First-principles data

According to rev-vdW-DF2//r2SCAN+rVV10, bis(acetylacetonato)dioxomolybdenum adsorbed on a full inhibitor layer of acetic acid (bound by AcOH → C2H3O2* + ½ H2; 7.4 per nm²) on bare (110) face of tungsten (1.48 nm² supercell) (remark: not checked against measurements) has a molecular adsorption energy (negative if bound) of -0.70 eV.
At the r2SCAN+rVV10 level, MoO2Cl2 adsorbed on H-terminated Ge(100)-(2×1), one H per surface dimer atom (1.28 nm² supercell) (remark: not checked against measurements) shows a molecular adsorption energy (negative if bound) of -0.47 eV.
According to rev-vdW-DF2//r2SCAN+rVV10, H2O adsorbed on a full inhibitor layer of 3-hexyne (bound by hexyne → C6H9* + H*; 2.6 per nm²) on clean (001) surface of C54-type TiSi<sub>2</sub> (1.57 nm² supercell) (remark: r2SCAN+rVV10 missed its lab check on layers' densities and losses; the slab has a lower form) has a molecular adsorption energy (negative if bound) of -0.22 eV.
According to r2SCAN+rVV10, MoO2Cl2 adsorbed on a full inhibitor layer of (dimethylamino)trimethylsilane (bound by SiMe3(NMe2) + H* → SiC3H9* + C2H7N; 3.1 per nm²), less one molecule per cell, on hydroxylated m-HfO<sub>2</sub>(-111) (2.3 terminal OH/nm², 2.3 bridging OH/nm²) (1.31 nm² supercell) (remark: not checked against measurements; the reference layer relaxed to a lower form) has a molecular adsorption energy (negative if bound) of -2.10 eV.
At the optB88-vdW//r2SCAN+rVV10 level, bis(ethylcyclopentadienyl)ruthenium adsorbed on a full inhibitor layer of (3-aminopropyl)triethoxysilane (bound by APTES → SiC9H22NO3* + H*; 1.7 per nm²), less one molecule per cell, on a-Si<sub>3</sub>N<sub>4</sub> slab terminated by NH<sub>2</sub> (4.3 nm⁻²) and NH (4.3 nm⁻²) (1.16 nm² supercell) (remark: not checked against measurements; one patch of a glass that a learned potential made; the slab has a lower form) shows a molecular adsorption energy (negative if bound) of -1.51 eV.
At the optB88-vdW//r2SCAN+rVV10 level, MoO2Cl2 adsorbed on a full inhibitor layer of octylphosphonic acid (bound by OctPO3H2 → OctPO3H2*; 4.5 per nm²), less one molecule per cell, on amorphous Al2O3 with 7.2 OH per nm² (1.11 nm² cell) (remark: not checked against measurements; includes a rearrangement of the surface; one patch of a glass that a learned potential made; the reference layer relaxed to a lower form; the slab has a lower form) shows a molecular adsorption energy (negative if bound) of -0.94 eV.
At the rev-vdW-DF2//r2SCAN+rVV10 level, MoO2Cl2 adsorbed on a full inhibitor layer of butylsilane (bound by SiH3(nBu) → SiC4H11* + ½ H2; 5.6 per nm²), less one molecule per cell, on bare TiN(100) surface (1.78 nm² supercell) (remark: not checked against measurements; it binds more strongly between the inhibitors) shows a molecular adsorption energy (negative if bound) of -0.41 eV.
At the optB88-vdW//r2SCAN+rVV10 level, Si(NCO)4 adsorbed on a full inhibitor layer of (dimethylamino)trimethylsilane (bound by SiMe3(NMe2) + H* → SiC3H9* + C2H7N; 2.8 per nm²), less one molecule per cell, on a-SiO<sub>2</sub> (4.1 OH/nm²) (1.45 nm² supercell) (remark: not checked against measurements; one patch of a glass that a learned potential made; the slab has a lower form) shows a molecular adsorption energy (negative if bound) of -1.10 eV.
At the r2SCAN+rVV10 level, bis(ethylcyclopentadienyl)ruthenium adsorbed on a full inhibitor layer of aniline (bound by aniline → C6H6N* + ½ H2; 3.9 per nm²) on bare Cu(100) (1.01 nm² cell) (remark: not checked against measurements; crowded by its periodic images) shows a molecular adsorption energy (negative if bound) of -0.85 eV.
According to rev-vdW-DF2//r2SCAN+rVV10, MoO2Cl2 adsorbed on a full inhibitor layer of 3-hexyne (bound by hexyne + H* → C6H11*; 2.7 per nm²) on amorphous WO3 with 4.1 OH per nm² (a model of tungsten's native oxide) (1.46 nm² cell) (remark: not checked against measurements; one patch of a glass that a learned potential made) has a molecular adsorption energy (negative if bound) of -0.44 eV.
At the HSE06-D3(BJ)//r2SCAN+rVV10 level, tetrakis(dimethylamido)hafnium adsorbed on a full inhibitor layer of pyridine (bound by pyridine → C5H4N* + H*; 2.0 per nm²) on amorphous MoO3 with 4.1 OH per nm² (a model of molybdenum's native oxide) (1.46 nm² cell) (remark: not checked against measurements; its electronic state is in doubt; one patch of a glass that a learned potential made) shows a molecular adsorption energy (negative if bound) of -1.04 eV.
At the optB88-vdW//r2SCAN+rVV10 level, H2 adsorbed on a full inhibitor layer of trimethoxy(propyl)silane (bound by Si(nPr)(OMe)3 → SiC5H13O2* + CH2O* + ½ H2; 2.0 per nm²) on bare (110) face of molybdenum (1.54 nm² supercell) (remark: r2SCAN+rVV10 missed its lab check on layers' densities and losses) shows a molecular adsorption energy (negative if bound) of -0.07 eV.
According to ωB97M-V//r2SCAN+rVV10, bis(ethylcyclopentadienyl)ruthenium adsorbed on a full inhibitor layer of aniline (bound by aniline + OH* → C6H6N* + H2O; 3.3 per nm²), less one molecule per cell, on hydroxylated hexagonal La2O3(0001), with 10.0 OH per nm² (1.20 nm² cell) (remark: not checked against measurements; the slab has a lower form; the surface has many forms, and lower ones may exist) has a molecular adsorption energy (negative if bound) of -1.14 eV.
According to ωB97M-V//r2SCAN+rVV10, H2 adsorbed on hydroxylated monoclinic ZrO2(-111), with 4.5 bridging OH per nm², carrying the product of O-H* + Ru(dmpd)2 → O-Ru(dmpd)* + Hdmpd (1.33 nm² supercell) (remark: not checked against measurements; includes a rearrangement of the surface; the precursor's own reaction is doubtful) has a molecular adsorption energy (negative if bound) of -0.50 eV.
At the optB88-vdW//r2SCAN+rVV10 level, Si3H8 adsorbed on Cl-terminated Si(100)-(2×1), one Cl per surface dimer atom (1.18 nm² supercell) (remark: not checked against measurements) shows a molecular adsorption energy (negative if bound) of -0.46 eV.
At the RPBE//r2SCAN+rVV10 level, tetrakis(ethylmethylamido)hafnium adsorbed on disordered RuO2 layer on Ru(0001), with 3.8 OH per nm² (a model of ruthenium's native oxide) (1.57 nm² cell) (remark: not checked against measurements; a lower, reacted state exists; includes a change of the surface's moments; includes a rearrangement of the surface; its electronic state is in doubt; one patch of a glass that a learned potential made) shows a molecular adsorption energy (negative if bound) of 0.82 eV.
According to rev-vdW-DF2//r2SCAN+rVV10, H2 adsorbed on a-Ta<sub>2</sub>O<sub>5</sub> with 4.7 OH nm⁻², bearing O-Ru(C<sub>5</sub>H<sub>5</sub>)(CO)<sub>2</sub>* from O-H* + CpRu(CO)2Et → O-Ru(C<sub>5</sub>H<sub>5</sub>)(CO)<sub>2</sub>* + C<sub>2</sub>H<sub>6</sub> (1.27 nm² supercell) (remark: not checked against measurements; one patch of a glass that a learned potential made; the slab has a lower form) has a molecular adsorption energy (negative if bound) of -0.07 eV.
According to HSE06-D3(BJ)//r2SCAN+rVV10, MoO2Cl2 adsorbed on a full inhibitor layer of aniline (bound by aniline + OH* → C6H6N* + H2O; 3.6 per nm²), less one molecule per cell, on native cobalt oxide, modelled as wurtzite CoO(0001) with 5.7 bridging OH/nm² (1.40 nm² supercell) (remark: not checked against measurements; includes a rearrangement of the surface) has a molecular adsorption energy (negative if bound) of -2.17 eV.
At the rev-vdW-DF2//r2SCAN+rVV10 level, dicobalt hexacarbonyl tert-butylacetylene adsorbed on a full inhibitor layer of aniline (bound by aniline → C6H6N* + ½ H2; 1.9 per nm²) on bare (0001) face of ruthenium (1.57 nm² supercell) (remark: not checked against measurements) shows a molecular adsorption energy (negative if bound) of -0.96 eV.
According to ωB97M-V//r2SCAN+rVV10, (1-ethyl-1,4-cyclohexadiene)(ethylbenzene)ruthenium adsorbed on amorphous Si2N2O with 1.7 NH2, 3.4 OH and 3.4 NH per nm² (1.18 nm² cell) (remark: not checked against measurements; one patch of a glass that a learned potential made; the slab has a lower form) has a molecular adsorption energy (negative if bound) of -1.12 eV.
At the RPBE//r2SCAN+rVV10 level, (dimethylamino)trimethylsilane adsorbed on bare (111) face of rhodium (0.99 nm² supercell) (remark: not checked against measurements; its electronic state is in doubt; r2SCAN+rVV10's magnetism here may be an artefact) shows a molecular adsorption energy (negative if bound) of 0.64 eV.
At the HSE06-D3(BJ)//r2SCAN+rVV10 level, tetrakis(tert-butoxo)hafnium adsorbed on (0001)-oriented 4H-SiC whose topmost Si atoms each carry one chemisorbed H (1.56 nm² supercell) (remark: not checked against measurements; on the hexagonally stacked one of this polytype's two terraces) shows a molecular adsorption energy (negative if bound) of -0.91 eV.
According to r2SCAN+rVV10, tricarbonyl(trimethylenemethane)ruthenium adsorbed on a full inhibitor layer of acetic acid (bound by AcOH → C2H3O2* + ½ H2; 7.2 per nm²), less one molecule per cell, on bare Pt(111) (1.67 nm² cell) (remark: not checked against measurements) has a molecular adsorption energy (negative if bound) of -0.57 eV.
According to optB88-vdW//r2SCAN+rVV10, MoF6 adsorbed on hydroxylated wurtzite ZnO(0001), with 5.6 bridging OH per nm² (1.08 nm² cell) (remark: not checked against measurements; includes a rearrangement of the surface; the polar slab has an unscreened field) has a molecular adsorption energy (negative if bound) of -3.00 eV.